Calculated properties

formula	symmetry	case	method	electronic DOS in a window of about ±0.2 eV centered on the Fermi energy [states/eV per atom]
FeRhTi4 (1 0 1) surface	#123	5.7 Å film	r2SCAN+rVV10	0.949